Compound & Case & Method & Remark & Result \\
\hline
isolated neutral V–Nb atom pair & lowest-energy state found, with respect to the isolated atoms & scalar-relativistic PBE0 & not checked against measurements & interaction energy (1.2 Å apart) 32.78 eV; interaction energy (1.3 Å apart) 17.53 eV; interaction energy (1.4 Å apart) 8.432 eV; interaction energy (1.5 Å apart) 3.209 eV; interaction energy (1.6 Å apart) 0.276 eV; interaction energy (1.8 Å apart) -1.568 eV \\
an isolated pair of neutral Na and Cl atoms & lowest electronic state found, relative to the separate atoms & scalar-relativistic CCSD(T) & not checked against measurements & interaction energy (0.125 Å apart) 9580.2 eV; interaction energy (0.15 Å apart) 7051.3 eV; interaction energy (0.2 Å apart) 4133.2 eV; interaction energy (0.25 Å apart) 2596.6 eV; interaction energy (0.3 Å apart) 1733.4 eV; interaction energy (0.35 Å apart) 1223.0 eV \\